DFT results

formula  case  functional  lowest optical phonon at the zone centre (negative if imaginary) [cm⁻¹]
rhombohedral Ca3SiO5  -2.4% (10-10) biaxial strain  r²SCAN  43.97